r2SCAN, at 300 K with vibrations predicts that CrNiAl2 in P4/mmm has a mean atomic volume at T = 300 K (r²SCAN, lattice vibrations included) of 13.39 Å³/atom. r2SCAN+U gives CuZnTiO4 in Imma a volume per atom of 10.8 Å³/atom. r2SCAN+rVV10 gives MgSb2Te4 in R-3m (temperature: 300) a largest principal value of the r2SCAN BTE lattice thermal conductivity tensor at 300 K of 2.07 W/(m·K), a 4-phonon to total scattering rate ratio for heat-carrying modes (phonon BTE, r2SCAN, 300 K) of 8.2 %, a Λ at κ_cum/κL = 0.5 (r2SCAN phonon BTE, 300 K) of 17.7 nm, a r2SCAN phonon thermal conductivity in the a direction at 300 K from Boltzmann transport theory of 2.07 W/(m·K), a lattice thermal conductivity along the b axis at 300 K (BTE, r2SCAN) of 2.07 W/(m·K) and a lattice contribution to the c-axis thermal conductivity at 300 K from Boltzmann transport theory at the r2SCAN level of 0.62 W/(m·K). r2SCAN gives TbTa4Fe10Al5 in I4/mmm a bulk modulus K of 127 GPa. r2SCAN gives NaCu2AsS4 in Pmn21 a bulk modulus K of 58 GPa. PBEsol predicts that Sc2O in C2/c has a ΔEf of -2.06 eV atom⁻¹. r2SCAN gives the Sc2SeS(10-10) surface in P63/mmc a surface energy per unit area of 0.89 J/m². HSE06+D3 gives (NO)(BF4) in P212121 a calculated smallest direct gap of 4.95 eV, a theoretical density of 2.27 g/cm³ and an energy above the lowest-energy combination of other phases of -74 meV atom⁻¹. Experimentally, (NO)(BF4) (orthorhombic, Pnma) has a density of 2.185 g/cm³.